Simulation summary

| compound | space group | case | theory | remark | result |
|---|---|---|---|---|---|
| orthorhombic Pb2BeS3 | Immm, #71 | - | HSE06 | - | N(E) within ~0.2 eV of EF 0.048 states/eV per atom |
| tetragonal TaNbNi2 | P4/mmm, #123 | - | WC | - | N(E) within ~0.2 eV of EF 0.969 states/eV per atom; average Fermi velocity 3.913 10⁵ m/s |
| tetragonal CaNiSn | P4/nmm, #129 | keeping the CaNiGe lattice | OFR2 | - | N(E) within ~0.2 eV of EF 0.686 states/eV per atom |
| monoclinic Ag3BiS4 | C2/m, #12 | keeping the Ag3BiSe4 lattice | TASK | - | N(E) within ~0.2 eV of EF 0.346 states/eV per atom |
| cubic TaNi2Sn | Fm-3m, #225 | - | HSE06 | - | N(E) within ~0.2 eV of EF 0.319 states/eV per atom; average Fermi velocity 6.666 10⁵ m/s; Voigt–Reuss–Hill shear modulus 64.30 GPa; aggregate Young's modulus Y (VRH) 174.2 GPa; second-order elastic constant C11 243.2 GPa; second-order elastic constant C12 178.9 GPa |
| rhombohedral TaW2B6 | R-3m, #166 | uniaxially strained by -1.5% along [11-20] | r2SCAN | - | N(E) within ~0.2 eV of EF 0.286 states/eV per atom; elastic strain energy 3.126 meV atom⁻¹; stress along the uniaxial loading direction (positive for tension) -7.894 GPa |
| trigonal Ga3AlN3As | P3m1, #156 | applied [1-100]–[11-20] shear of +2.4% | PBEsol | - | N(E) within ~0.2 eV of EF 0.139 states/eV per atom; elastic strain energy 2.081 meV atom⁻¹; tangential stress 1.965 GPa |
| trigonal BaAlZn2Ga2 | P-3m1, #164 | - | r2SCAN | doubtful | N(E) within ~0.2 eV of EF 0.447 states/eV per atom |
| tetragonal Ti2NbSi2 | P4/mbm, #127 | ε = +3% along [110], all other strain components zero | r2SCAN+SOC | - | N(E) within ~0.2 eV of EF 0.461 states/eV per atom; elastic strain energy 13.71 meV atom⁻¹; stress along the uniaxial loading direction (positive for tension) 9.149 GPa |
| orthorhombic HfZr4 | Immm, #71 | (010)-plane biaxial strain: +2% | TM | - | N(E) within ~0.2 eV of EF 0.905 states/eV per atom; elastic strain energy 11.12 meV atom⁻¹; average in-plane stress (σxx + σyy)/2 (tensile > 0) 3.890 GPa |
| Au3Pd2In | P-6m2 | on the lattice of Au3Ag2In | HSEsol | - | N(E) within ~0.2 eV of EF 0.284 states/eV per atom |
| CaCu2In | Fm-3m | - | r2SCAN | - | N(E) within ~0.2 eV of EF 0.441 states/eV per atom; average Fermi velocity 7.651 10⁵ m/s |
| Sc4IrAu | P4/mmm | on the lattice of Ti4IrAu | PBEsol | - | N(E) within ~0.2 eV of EF 0.616 states/eV per atom; spin polarization near the Fermi level -9.13 %; highest spin magnetic moment among all atomic sites 0.573 Bohr magnetons |
| trigonal Ga2AlAsSb2 | P3m1, #156 | ε = +2.25% along [0001], all other strain components zero | BEEF-vdW | - | N(E) within ~0.2 eV of EF 0.044 states/eV per atom; elastic strain energy 4.211 meV atom⁻¹; stress along the uniaxial loading direction (positive for tension) 2.156 GPa |
| hexagonal V4GaSiN2 | P-6m2, #187 | - | HSE06 | - | N(E) within ~0.2 eV of EF 0.628 states/eV per atom |
| orthorhombic TiNbRu4Al2 | Pmm2, #25 | - | HSE06 | - | N(E) within ~0.2 eV of EF 0.536 states/eV per atom |
| tetragonal Sc2RuAgC | P4/mmm, #123 | - | vdW-DF2 | - | N(E) within ~0.2 eV of EF 0.603 states/eV per atom; Voigt–Reuss–Hill shear modulus 54.68 GPa; aggregate Young's modulus Y (VRH) 141.4 GPa; second-order elastic constant C11 196.8 GPa; second-order elastic constant C12 35.64 GPa; second-order elastic constant C13 65.42 GPa |
| monoclinic Pd5Sn | C2/m, #12 | (010)-plane biaxial strain: -3% | HSE06 | - | N(E) within ~0.2 eV of EF 0.352 states/eV per atom; elastic strain energy 17.12 meV atom⁻¹; average in-plane stress (σxx + σyy)/2 (tensile > 0) -6.655 GPa |
| cubic NbCo2Cu | Fm-3m, #225 | (001)-plane biaxial strain: -0.75% | HSE06 | - | N(E) within ~0.2 eV of EF 0.169 states/eV per atom; average Fermi velocity 3.829 10⁵ m/s; elastic strain energy 1.004 meV atom⁻¹; average in-plane stress (σxx + σyy)/2 (tensile > 0) -1.588 GPa |
| trigonal Ga4N2PAs | P3m1, #156 | - | HSE06 | - | N(E) within ~0.2 eV of EF 0.046 states/eV per atom |
| rhombohedral BaIrNiCu | R3m, #160 | +1.6% biaxial strain in (0001), no Poisson relaxation | r2SCAN+rVV10 | - | N(E) within ~0.2 eV of EF 0.567 states/eV per atom; average Fermi velocity 2.866 10⁵ m/s; elastic strain energy 10.14 meV atom⁻¹; average in-plane stress (σxx + σyy)/2 (tensile > 0) 4.722 GPa |
| tetragonal Ni2CuSn | I4/mmm, #139 | (001)-plane biaxial strain: -2% | SCAN+rVV10 | - | N(E) within ~0.2 eV of EF 0.421 states/eV per atom; average Fermi velocity 6.176 10⁵ m/s; elastic strain energy 7.031 meV atom⁻¹; average in-plane stress (σxx + σyy)/2 (tensile > 0) -3.864 GPa |
| tetragonal NbWAl | I4mm, #107 | - | r2SCAN | - | N(E) within ~0.2 eV of EF 0.412 states/eV per atom; average Fermi velocity 4.197 10⁵ m/s; polarization-averaged intraband plasma energy 3.625 eV; ħω_p,ab 3.417 eV; c-axis unscreened plasma energy 4.008 eV; orientationally averaged ρλ figure of merit 19.09 10⁻¹⁶ Ω m² |
| Sc2Pt3Zn | P-3m1 | - | r2SCAN+SOC | - | N(E) within ~0.2 eV of EF 0.505 states/eV per atom |